Computed values

Mg3RuAu2 [P4/mmm]
functional: PET-OMat-S (machine-learned potential)
E_form: -0.3 eV/atom

tetragonal Co1 Si2 W1 Zr1 [I-4m2, No. 119], +3% equibiaxial strain in (001)
functional: PBEsol
N(E) within ~0.2 eV of E_F: 1.009 states/eV per atom
near-E_F spin polarization: -30.86 %
maximum site-projected spin moment: 0.606 μB
E(ε) − E(0): 17.08 meV per atom
direction-averaged in-plane stress σ_ip (positive for tension): 5.365 GPa

trigonal Ba2 F6 Ni1 [P-3m1, No. 164]
functional: PBEsol
E_form: -3.2 eV/atom

Nb3MoC2N2 [P3m1]
functional: LDA
calculated E_gap: 0.0 eV

Mg3PdAu5Zn3 [Imm2], +1.5% uniaxial strain along [100], other dimensions held
functional: HSE06
calculated E_gap: 0.0 eV

tetragonal Cr2 Ge2 Sc1 [I4/mmm, No. 139], -1% equibiaxial strain in (001)
functional: PBEsol+DMFT
maximum PM-phase persistent d-shell moment: 2.515 μB
largest unscreened (instantaneous) d-shell local moment: 3.090 μB

Y3ZnGa2 [I4/mmm], I4/mmm order with 56% unlike pairs
functional: MS-B86bl
remark: doubtful: it includes the strain energy of another functional's geometry
E_form: -0.6 eV/atom

monoclinic Fe2 Ir3 [C2/m, No. 12], ↑↑↓ spin order
functional: r²SCAN
magnetic moment: 0.4 μ_B/atom

triclinic C6H18N8O6S2 [P-1, No. 2], -1.2% equibiaxial strain in (001)
functional: r²SCAN+D3(BJ)
remark: doubtful: the cell isn't fully relaxed
hole eff. mass (directional harmonic avg.): 6.433 mₑ
E(ε) − E(0): 0.281 meV per atom
direction-averaged in-plane stress σ_ip (positive for tension): -0.433 GPa

cubic Mg1 Ni3 O4 [Pm-3n, No. 223]
functional: OFR2
average volume per atom: 9 Å^3/atom

trigonal ordered HfSe1.75Te0.25 [P3m1, No. 156], keeping the Pt4Se7Te lattice
functional: rVV10
N(E) within ~0.4 eV of E_F: 0.211 states/eV per atom

monoclinic Al1 Nb2 O8 V1 [Cm, No. 8], ferromagnetic
functional: PBEsol+U
magnetic moment: 0.2 μ_B/atom